DFT results

Task: estimate the rev-vdW-DF2 result for adsorbed Ta(CH3)2 on ε-TaN(10-11) (N termination).
Answer: q_Bader(ads) 0.64 e, adsorption-induced work function shift Δφ for a surface area of 1.12 nm² per adsorbate -0.14 eV and largest harmonic frequency of the adsorbed species 2975 cm-1

Q: What does r2SCAN+rVV10 give for MgCp2 adsorbed on Si0.5Ge0.5(100)-(2×1), with one H on each dimer atom (molecularly adsorbed at 0.82 per nm²) (remark: one random arrangement of the alloy)?
A: The total Bader charge summed over the adsorbate atoms, net of nuclear charge is -0.01 e and the vacuum energy level shift on adsorption is -0.14 eV.

Q: What does r2SCAN+rVV10 give for SiMe2Cl2 adsorbed on bare Cu(111) (coverage 1.14 per nm², intact) (remark: at best metastable, as a reacted form is lower in r2SCAN+rVV10)?
A: The total Bader charge summed over the adsorbate atoms, net of nuclear charge is -0.02 e and the work function change upon adsorption is -1.28 eV.

Task: estimate the r2SCAN+rVV10 result for Ru(EtCp)2 adsorbed on bare anatase TiO2(101) (molecularly adsorbed at 0.52 per nm²).
Answer: total Bader charge summed over the adsorbate atoms, net of nuclear charge 0.07 e and vacuum energy level shift on adsorption -0.42 eV

Task: estimate the r2SCAN+rVV10 result for HI on clean Ir(111) (molecularly adsorbed at 0.98 per nm²) (remark: at best metastable, as a reacted form is lower in r2SCAN+rVV10).
Answer: total Bader charge summed over the adsorbate atoms, net of nuclear charge 0.25 e and work function change upon adsorption -0.86 eV

Task: estimate the r2SCAN+rVV10 result for H2O on fluorinated m-ZrO2(001) (7.5 bridging F/nm²) (molecularly adsorbed at 0.93 per nm²).
Answer: total Bader charge summed over the adsorbate atoms, net of nuclear charge 0.05 e and vacuum energy level shift on adsorption -0.42 eV

Task: estimate the rev-vdW-DF2 result for PF3 on Cl/Rh(111) at an Cl precoverage of 6.0 atoms/nm² (1.01 nm² of surface per periodic cell).
Answer: q_Bader(ads) 0.10 e, adsorption-induced work function change 0.12 eV and largest harmonic frequency of the adsorbed species 831 cm-1

Task: estimate the r2SCAN+rVV10 result for CH3F on clean Co(0001) (molecularly adsorbed at 1.19 per nm²).
Answer: total Bader charge summed over the adsorbate atoms, net of nuclear charge -0.04 e, work function change upon adsorption -0.76 eV and magnitude of the net Hirshfeld spin moment on the adsorbate 0.03 Bohr magnetons

Task: estimate the r2SCAN+rVV10 result for CF2 adsorbed on Si(111), with one Cl on each top Si atom (coverage 0.87 per nm², intact) (remark: at best metastable, as a reacted form is lower in r2SCAN+rVV10).
Answer: total Bader charge summed over the adsorbate atoms, net of nuclear charge -0.01 e and vacuum energy level shift on adsorption 0.05 eV

Task: estimate the rev-vdW-DF2 result for RuH2(PF3)2 adsorbed on Ru/Si-terminated CsCl-type RuSi(110).
Answer: q_Bader(ads) -0.56 e, adsorption-induced work function shift Δφ for a surface area of 0.97 nm² per adsorbate 0.54 eV and largest harmonic frequency of the adsorbed species 1516 cm-1

Q: What does rev-vdW-DF2 give for CH3CCH2 adsorbed on Si-terminated C49-TiSi2(021) (axes a < c < b)?
A: The q_Bader(ads) is -0.83 e, the adsorption-induced work function shift Δφ for a surface area of 1.36 nm² per adsorbate is -0.38 eV and the largest harmonic frequency of the adsorbed species is 3077 cm-1.

Task: estimate the r2SCAN+rVV10 result for Si2H6 at the OH-terminated 4H-SiC(0001) surface, one OH per topmost Si (molecularly adsorbed at 1.02 per nm²) (remark: an idealized termination; some Bader basins are ill defined).
Answer: total Bader charge summed over the adsorbate atoms, net of nuclear charge 0.02 e